Relaxed structures from a DFT study of interstitial H in amorphous InGaZnO4 of low density (5.24 g/cm³)

They can include metastable forms and reference structures, such as a clean host or a free molecule. Learned potentials proposed many of the starting structures, and made any amorphous part.

A periodic cell (Ga24HIn24O96Zn24, charge +1), relaxed in r2SCAN:
169
Lattice="13.1051 0 0 0 13.1051 0 0 0 13.1051" pbc="T T T"
Zn 4.991 1.929 0.097
Zn 10.715 4.628 0.146
Ga 9.637 7.71 0.137
O 5.679 12.645 0.056
O 0.249 10.433 0.199
O 5.232 4.076 0.285
O 11.374 8.248 0.308
O 1.4 5.359 0.46
O 5.643 9.472 0.544
Zn 7.527 10.116 0.523
O 9.338 5.962 0.605
Ga 4.661 11.075 0.574
Zn 12.418 12.052 0.632
O 3.224 1.316 0.744
In 2.575 7.113 0.673
O 2.84 11.309 0.84
O 10.817 0.057 0.96
O 0.208 2.58 1.177
O 6.622 6.638 1.154
O 8.051 11.871 1.233
O 8.695 8.785 1.291
O 10.231 3.266 1.524
O 6.35 2.012 1.578
O 12.02 5.491 1.632
In 1.526 0.723 1.735
Ga 0.477 4.373 1.872
Zn 5.54 8.054 1.865
O 1.267 8.283 1.911
Ga 5.641 3.736 2.024
Ga 8.104 6.003 1.964
In 12.498 7.541 1.954
Zn 1.414 10.314 1.987
Zn 11.658 1.985 2.166
Ga 9.495 12.606 2.17
In 6.455 13.033 2.18
O 3.822 7.136 2.333
In 8.431 2.632 2.376
O 5.081 11.442 2.472
O 0.269 12.112 2.461
O 7.301 4.396 2.56
Zn 9.877 9.289 2.667
O 8.315 0.712 3.036
O 4.388 3.853 3.32
In 10.787 4.715 3.268
O 1.405 5.209 3.272
O 10.132 11.231 3.331
O 11.367 8.376 3.447
O 12.522 3.484 3.533
Zn 3.329 5.502 3.485
O 9.182 6.203 3.452
O 2.403 0.688 3.596
O 11.017 0.891 3.592
O 2.522 10.273 3.618
O 5.656 8.636 3.81
In 3.62 12.103 3.911
O 5.275 0.534 4.033
In 3.427 8.484 3.99
Zn 5.92 10.492 4.079
In 12.118 12.308 4.101
O 9.309 3.439 4.177
O 7.375 11.672 4.286
O 8.774 8.925 4.459
Ga 0.449 4.516 4.739
Zn 8.137 4.869 4.738
Ga 8.917 10.781 4.731
In 4.553 2.371 4.827
O 11.805 5.758 4.87
Zn 10.28 1.921 5.042
O 3.442 6.727 5.034
In 10.343 7.444 5.041
Zn 7.077 7.946 4.957
Ga 1.665 1.354 5.155
O 1.877 3.185 5.203
In 7.078 0.411 5.339
O 6.754 6.023 5.402
O 4.473 10.919 5.452
O 0.258 0.33 5.581
O 6.53 2.421 5.664
O 11.473 11.663 5.93
Zn 4.844 5.892 6.004
O 8.97 0.901 6.172
O 3.187 1.009 6.17
O 9.443 5.877 6.249
O 4.303 3.953 6.311
O 8.881 11.002 6.529
O 0.424 4.683 6.618
O 10.655 2.956 6.676
In 11.303 4.878 6.79
Ga 2.469 3.945 6.868
O 7.386 8.344 6.948
O 10.517 8.565 6.98
Zn 9.944 12.538 6.993
Ga 12.758 12.485 7.084
O 6.161 12.655 7.078
Ga 4.734 11.476 7.154
Zn 5.846 3.228 7.311
In 7.698 6.209 7.396
Ga 8.857 9.392 7.413
In 8.934 2.527 7.697
O 2.66 5.528 7.789
O 0.361 10.9 7.752
Ga 2.666 0.867 7.946
O 5.45 6.535 7.852
O 7.449 4.14 8.04
In 12.23 9.3 7.956
Zn 0.688 5.918 8.156
Zn 5.652 8.414 8.175
O 11.341 13.089 8.24
O 2.383 2.693 8.339
O 0.503 7.813 8.293
O 3.508 12.358 8.33
O 5.171 10.218 8.435
O 0.849 0.34 8.514
O 5.167 1.849 8.582
Ga 6.334 0.407 8.667
O 11.628 5.513 8.746
O 8.039 0.996 8.862
Ga 4.013 5.911 8.954
O 12.565 2.854 9.133
O 8.431 10.072 9.056
O 8.649 6.76 9.21
Zn 1.267 11.585 9.322
Ga 12.25 1.076 9.375
Ga 1.183 3.27 9.634
O 9.593 2.923 9.734
O 3.502 7.506 9.749
O 4.909 4.54 9.812
O 11.168 9.074 9.835
Zn 6.652 10.443 9.799
Zn 7.018 4.587 9.939
In 10.751 7.016 9.862
O 1.241 5.069 10.003
Zn 11.182 3.928 10.081
In 1.493 7.979 10.127
Zn 4.182 11.802 10.149
Ga 5.074 2.752 10.204
O 6.252 8.463 10.24
O 6.094 12.433 10.183
Ga 8.345 1.845 10.512
O 0.809 9.984 10.47
Ga 7.671 7.399 10.635
In 9.49 10.184 10.771
O 2.347 12.281 10.819
O 6.852 2.855 10.854
O 12.793 7.25 11.146
O 11.736 1.025 11.171
O 1.306 2.42 11.263
H 9.329 5.388 11.308
O 10.295 5.455 11.273
O 4.356 1.642 11.389
O 7.08 5.838 11.43
O 9.125 8.161 11.519
In 4.495 8.448 11.454
O 4.224 10.507 11.615
O 7.635 10.745 11.687
O 8.523 0.502 11.755
In 0.327 5.376 11.821
In 12.277 9.374 11.831
O 10.91 11.106 11.877
Ga 7.037 12.48 11.922
In 2.515 0.876 11.956
O 12.08 3.772 12.057
O 2.332 8.426 12.129
In 2.051 10.594 12.148
Zn 10.396 13.015 12.112
Ga 12.894 2.042 12.336
O 4.373 6.752 12.595
Ga 5.83 5.7 12.822
O 0.571 0.369 12.978

A periodic cell (Ga24HIn24O96Zn24, charge +1), relaxed in HSE06:
169
Lattice="13.1051 0 0 0 13.1051 0 0 0 13.1051" pbc="T T T"
O 5.674 12.621 0.045
Zn 4.954 1.969 0.103
Zn 10.727 4.633 0.148
Ga 9.639 7.718 0.126
O 0.249 10.448 0.171
O 5.21 4.095 0.309
O 11.373 8.258 0.278
O 1.406 5.384 0.458
Zn 7.519 10.102 0.507
O 9.346 5.976 0.602
O 5.646 9.486 0.573
Ga 4.67 11.071 0.59
O 3.212 1.29 0.744
In 2.569 7.137 0.675
Zn 12.449 12.066 0.657
O 2.853 11.252 0.825
O 10.801 13.093 0.936
O 0.236 2.615 1.212
O 6.614 6.627 1.175
O 8.009 11.859 1.225
O 8.707 8.792 1.275
O 10.247 3.289 1.53
O 6.334 2.013 1.573
O 12.034 5.521 1.639
In 1.514 0.785 1.754
Ga 0.491 4.414 1.877
Ga 8.109 5.995 1.949
In 12.481 7.575 1.929
Zn 5.534 8.055 1.869
O 1.244 8.293 1.882
Ga 5.657 3.734 2.031
Zn 1.435 10.316 1.99
Ga 9.47 12.574 2.118
Zn 11.692 2.074 2.237
In 6.45 13.056 2.168
O 3.801 7.168 2.338
In 8.463 2.639 2.377
O 7.326 4.379 2.526
O 5.073 11.482 2.479
O 0.29 12.143 2.475
Zn 9.862 9.304 2.668
O 8.337 0.718 2.969
O 4.419 3.864 3.339
In 10.79 4.766 3.268
O 1.423 5.197 3.294
O 10.118 11.247 3.317
O 9.173 6.223 3.436
O 11.358 8.385 3.423
Zn 3.34 5.521 3.488
O 2.409 0.7 3.602
O 11.06 0.942 3.618
O 12.509 3.539 3.551
O 2.544 10.271 3.629
O 5.665 8.662 3.818
In 3.616 12.115 3.91
O 5.286 0.541 4.04
In 3.457 8.5 4.007
Zn 5.918 10.527 4.072
In 12.123 12.349 4.09
O 9.325 3.468 4.16
O 7.386 11.694 4.298
O 8.781 8.944 4.465
Zn 8.174 4.907 4.743
Ga 8.928 10.802 4.729
In 4.597 2.372 4.821
Ga 0.452 4.53 4.758
O 11.772 5.807 4.865
O 3.472 6.75 5.034
In 10.352 7.475 5.034
Zn 7.084 7.949 4.955
Zn 10.262 1.95 5.056
Ga 1.681 1.352 5.168
O 1.843 3.185 5.253
In 7.069 0.396 5.37
O 6.761 6.028 5.408
O 4.471 10.953 5.45
O 0.298 0.3 5.591
O 6.537 2.395 5.681
O 11.463 11.695 5.893
Zn 4.854 5.885 6.006
O 8.96 0.913 6.179
O 3.193 1.029 6.185
O 9.435 5.912 6.241
O 4.328 3.932 6.305
O 8.892 11.005 6.525
O 0.35 4.712 6.609
O 10.613 3 6.688
In 11.28 4.909 6.779
Ga 2.522 3.889 6.883
O 7.398 8.334 6.948
O 10.527 8.586 6.958
Zn 9.945 12.551 6.983
Ga 12.747 12.461 7.071
O 6.161 12.645 7.096
Ga 4.731 11.472 7.159
Zn 5.863 3.21 7.324
In 7.7 6.205 7.396
Ga 8.863 9.394 7.396
In 8.933 2.526 7.723
O 2.663 5.478 7.775
O 0.317 10.877 7.758
Ga 2.646 0.837 7.946
O 5.444 6.527 7.852
O 7.459 4.141 8.043
In 12.234 9.256 7.967
Zn 0.702 5.9 8.137
Zn 5.676 8.408 8.162
O 11.349 13.088 8.227
O 0.517 7.794 8.292
O 3.504 12.345 8.33
O 2.381 2.661 8.351
O 5.173 10.206 8.422
O 0.848 0.31 8.521
O 5.186 1.842 8.597
Ga 6.336 0.396 8.681
O 11.586 5.504 8.747
O 8.034 0.998 8.869
Ga 4.009 5.892 8.941
O 8.428 10.053 9.042
O 12.573 2.829 9.141
O 8.63 6.731 9.22
Zn 1.246 11.565 9.329
Ga 12.258 1.056 9.375
Ga 1.183 3.252 9.639
O 3.467 7.463 9.748
O 9.586 2.906 9.752
O 4.903 4.525 9.799
O 11.164 9.022 9.826
Zn 6.649 10.429 9.797
Zn 7.008 4.578 9.948
In 10.731 6.985 9.878
O 1.234 5.047 9.999
Zn 11.181 3.914 10.063
In 1.473 7.962 10.13
Ga 5.073 2.743 10.21
O 6.24 8.444 10.233
Zn 4.174 11.784 10.152
O 6.089 12.42 10.186
Ga 8.335 1.833 10.524
O 0.809 9.963 10.467
Ga 7.654 7.381 10.637
In 9.48 10.147 10.746
O 2.342 12.264 10.837
O 6.847 2.847 10.861
O 11.752 1.011 11.168
O 12.803 7.231 11.154
O 1.313 2.401 11.264
H 9.327 5.367 11.323
O 10.288 5.433 11.281
O 4.324 1.666 11.399
O 7.055 5.836 11.442
In 4.467 8.42 11.411
O 9.109 8.144 11.511
O 4.215 10.462 11.584
O 8.516 0.483 11.749
O 7.644 10.732 11.671
In 0.35 5.37 11.817
In 12.276 9.386 11.817
O 10.905 11.085 11.796
Ga 7.037 12.459 11.923
In 2.507 0.858 11.964
O 12.106 3.777 12.065
O 2.322 8.406 12.114
In 2.06 10.563 12.142
Zn 10.402 12.987 12.092
Ga 12.897 2.046 12.328
O 4.377 6.782 12.617
Ga 5.816 5.71 12.839
O 0.568 0.408 13.008
